B7N3As2Sb2 (R3m)
functional: PET-MAD-S 1.6 (machine-learned potential)
remark: without LO-TO splitting
highest optical phonon frequency at Γ: 1171 cm-1